First-principles data

According to PBEsol on r2SCAN geometries, Fe on Au's site at the coherent twin boundary on (111) in Au in Fm-3m (remark: not checked against measurements) has a segregation energy (on the site nearest the fault plane, negative if bound) of 0.064 eV and a segregation energy (on the lowest site near the fault, negative if bound) of 0.022 eV.
At the PBEsol on r2SCAN geometries level, Cu on Mo's site at the top of the slip by 1/2[1-11] on (110) in Mo in Im-3m (remark: not checked against measurements) shows a segregation energy (on the site nearest the fault plane, negative if bound) of -0.678 eV.
At the PBEsol on rescaled r2SCAN geometries (VASP) level, Sn on In's site at the intrinsic stacking fault on (111) in InP (indium phosphide) in F-43m (q = +1) (remark: not checked against measurements; uncertain by about 0.005 eV from the potential step across the fault) shows a segregation energy (on the site nearest the fault plane, negative if bound, from the side of the polar fault on which the guest's energy is lower) of 0.017 eV and a segregation energy (on the lowest site near the fault, negative if bound, from the side of the polar fault on which the guest's energy is lower) of 0.000 eV.
At the RPBE on rescaled rev-vdW-DF2 geometries level, Zn in place of one Co atom 3.0 Å below the Co/Si-terminated CoSi(100) surface (remark: the same calculation in rev-vdW-DF2 missed its lab check on pure metals) shows a segregation energy (from the like site 4.3 Å deep, negative if this site is favored) of -0.29 eV.